Simulation summary

We ran GGA-PBEsol on InGeTe2 [R-3m] (ε_[1-100] = -1%, uniaxial) and found that its density of states within about 0.2 eV of the Fermi level is 0.407 states/eV per atom, its mean Fermi velocity is 7.518 10⁵ m/s, its energy relative to the unstrained cell is 0.370 meV/atom and its uniaxial stress, positive in tension is -0.454 GPa.

We ran r2SCAN-L on Sr4NiPtCu2P4 [Imm2] and found that its volume is 21 Å³ per atom.

When Cu7Co [Fm-3m] (on the lattice of Rh7Co) is calculated with r²SCAN, the lowest optical phonon at the zone centre (negative if imaginary) is 90.06 cm⁻¹.

When ScGaO3 [R-3c] is calculated with GGA-PBEsol, the mean electron effective mass is 1.39 electron masses.

We ran Stillinger-Weber (force field) on Zn3Se2Te [C222] and found that its lowest optical phonon at the zone centre (negative if imaginary) is 87.12 cm⁻¹.

When Sr2H4SeS3 [Cm] (ε_[001] = -2%, uniaxial) is calculated with rVV10 (remark: without LO-TO splitting), the highest zone-center phonon frequency is 2576 cm⁻¹.

We ran HSE on CsAuZnTe2 [Cmme] and found that its calculated smallest direct gap is 2.736 eV, its hole mass (harmonic mean over directions) is 0.565 m_e, its shear modulus (Hill average) is 5.16 GPa, its Young's modulus (Hill average) is 13.95 GPa, its Poisson's ratio (Hill average) is 0.351 and its longitudinal speed of sound in a polycrystal is 1.933 km/s.

We ran r²SCAN on PbGe3Si [Imm2] (ε_[010] = -1.5%, uniaxial) and found that its longest distance from Ge to its first shell of neighbours is 2.676 Å and its mean transverse strain is 0.372 %.

When Nb5V [C2/m] is calculated with HSE, the calculated band gap is 0.0 eV.

When K2YBiTe4 [P2/m] is calculated with evGW0@PBEsol, the calculated band gap is 2.4 eV.

We ran r²SCAN on CdPdNiIn [F-43m] and found that its volume is 16 Å³ per atom.

We ran DFT-LDA on Al2Y [I4/mmm] and found that its density of states within about 0.2 eV of the Fermi level is 0.730 states/eV per atom.

When YCu3Ge [P4mm] is calculated with GGA-PBEsol, the elastic constant C33 is 182.5 GPa, the elastic constant C44 is 57.57 GPa, the Drude plasma energy (mean over directions) is 5.517 eV, the Drude plasma energy (in the basal plane) is 5.237 eV, the Drude plasma energy (along c) is 6.036 eV and the resistivity times mean free path, ρλ (mean over directions) is 10.88 10⁻¹⁶ Ω m².

We ran r²SCAN on Na2SiSeO6 [R3] ((11-20) plane strained biaxially by +2.25%, remaining dimensions unchanged) and found that its lowest optical phonon at the zone centre (negative if imaginary) is 185.2 cm⁻¹, its mean electronic relative permittivity is 3.063 and its long-wavelength refractive index (mean over directions) is 1.750.

When La3BiSe3 [C2/m] is calculated with SevenNet-l3i5+D3(BJ) (machine-learned potential), the bulk modulus is 32 GPa.

When NaAgTiF6 [P312] is calculated with SevenNet-l3i5+D3(BJ) (machine-learned potential), the lowest optical phonon at the zone centre (negative if imaginary) is -34.61 cm⁻¹.

We ran GGA-PBEsol on TiAl3-type Pd3In (at a pressure of 7.5 GPa) and found that its density of states within about 0.2 eV of the Fermi level is 0.421 states/eV per atom and its mean Fermi velocity is 6.228 10⁵ m/s.

When MgZn3S2Se2 [Pm] is calculated with GGA-PBEsol (remark: without LO-TO splitting), the highest zone-center phonon frequency is 348 cm⁻¹.

When Mg2HgZn3Se6 [P3m1] is calculated with PET-OMat-S (machine-learned potential), the volume is 26 Å³ per atom.

We ran PBEsol+DMFT on Ru2IrNi2Al5 [P4mm] and found that its largest lasting moment of a d shell in the paramagnet is 0.081 μB, its largest instantaneous moment of a d shell is 1.366 μB and its mass enhancement of the quasiparticles is 1.139.

When ZrTiN2O [C2/m] is calculated with HSE, the calculated band gap is 1.6 eV.

We ran GGA-PBEsol on BaB2SiO6 [R-3] and found that its long-wavelength refractive index (mean over directions) is 1.791 and its birefringence (extraordinary less ordinary index) is -0.075.

When Au3Zn2Al [Cmmm] is calculated with PBEsol+D3(BJ), the density of states within about 0.2 eV of the Fermi level is 0.221 states/eV per atom.

We ran AM05 on MoNi5 [Cmmm] (remark: doubtful: it includes the strain energy of another functional's geometry) and found that its formation energy is -0.1 eV per atom.